Simulation summary

Calculations on Fe$_{3}$CoSi$_{4}$ (iron cobalt silicide) (R3) with r²SCAN yield a formation enthalpy of -0.34 eV/atom.
Calculations on AgSr$_{4}$PSe$_{2}$ (Cmcm) (NSP calculation) with r²SCAN yield a formation enthalpy of -1.55 eV/atom.
With r²SCAN, we obtain for YAsS (Pnma) a formation enthalpy of -1.79 eV/atom.
Calculations on Co$_{2}$RbGeO$_{6}$ (P312) with r2SCAN+rVV10 yield a formation enthalpy of -1.61 eV/atom.
With r2SCAN+D4, we obtain for O (I4/mmm) a formation enthalpy of -0.07 eV/atom.
With r²SCAN, we obtain for MnMo$_{2}$N$_{3}$ (manganese molybdenum nitride) (P4/mmm) a formation enthalpy of -0.25 eV/atom.
Calculations on RaPdF4 (Cmc21) with r²SCAN yield a formation enthalpy of -2.77 eV/atom.
With GGA-PBE, we obtain for RbMnCrCl$_{6}$ (rubidium manganese chromium chloride) (R3) a formation enthalpy of -1.26 eV/atom.
Calculations on intermetallic YMgPt (P-62m) with r²SCAN yield a formation enthalpy of -1.01 eV/atom.
Calculations on La6CoBi2 (P21/c) with r²SCAN yield a formation enthalpy of -0.59 eV/atom.
Calculations on InTeF$_{7}$ (P-1) with r2SCAN+rVV10 yield a formation enthalpy of -2.49 eV/atom.
With r2SCAN+rVV10, we obtain for MnBiSe$_{2}$Cl (C2/m) a formation enthalpy of -0.89 eV/atom.